Task: estimate the r2SCAN+rVV10 with HSE06 band edges result for a tetragonal V3B2 (100) contact on monoclinic Ga2O3 (100) (remark: this method failed a lab check: a barrier's change between two metals on one substrate).
Answer: electron injection barrier -0.0267 eV and hole injection barrier 4.19 eV